First-principles data

amorphous HfO2 with 6.7 OH per nm², reaction Hf(NMe2)4 → HfC8H24N4(H)* (in which the surface's O-H bond parts, with what it took from the surface in brackets; Hf(NMe2)4 = tetrakis(dimethylamido)hafnium) at a full inhibitor layer of HCOOH (bound by HCOOH + OH* → CHO2* + H2O; 6.7 per nm²), less one molecule per cell,, 1.19 nm² cell / optB88-vdW//r2SCAN+rVV10 (remark: not checked against measurements; an unconfirmed saddle; one patch of a glass that a learned potential made) / E_TS − E(separated reactants): -0.45 eV / energy barrier with respect to the adsorbed state: 0.96 eV